Calculated properties

DFT-r2SCAN gives a Pb atom occupying an In lattice site (site 5 of 7) in In7P6Sb in #8 (1 in 21) a substitution energy of 1.39 eV.

DFT (LDA) predicts that Mn3Cs2Se4 in #72 (remark: not the ground state) has a largest spin moment on one atom of 4.744 μB.

HSE12s gives the AlZnCoRh(110) surface in #216 (4.1 Å film) a computed band gap of 0.00 eV.

DFT-r2SCAN gives a neutral Sb vacancy in La5Pb3Sb in P63/mcm (36-atom cell) a density of states within about 0.4 eV of the Fermi level of 0.754 states/eV per atom.

vdW-DF2 gives Cu5Ag2 in #139 a density of states within about 0.2 eV of the Fermi level of 0.279 states/eV per atom.

PBEsol+DMFT gives Au2Nb in #191 a largest lasting moment of a d shell in the paramagnet of 0.123 μB, a largest instantaneous moment of a d shell of 1.776 μB and a mass enhancement of the quasiparticles of 1.121.

SevenNet-0 (machine-learned potential) predicts that BiAgCsCl6 in #5 has a bulk modulus of 12 GPa.

rVV10 gives V3S2 in #139 an elastic constant C33 of 66.80 GPa, an elastic constant C44 of 15.57 GPa and a Poisson's ratio (Hill average) of 0.247.